Calculated properties

hybrid DFT (HSE06) run on BN (F-43m), Cr on B's site, charge 0, spin 3/2, about C2v symmetry, nucleus: Cr with 4 N at 1.81 to 1.82 Å, part of the defect and with the most spin finished: site spin magnetisation (Voronoi-cell integration) = 2.655 electrons, PAW-sphere s spin population of the atom = 0.023 electrons, net p-electron spin within the atom's projector augmented-wave sphere = 0.061 electrons, integrated d spin density inside the atomic PAW sphere = 2.595 electrons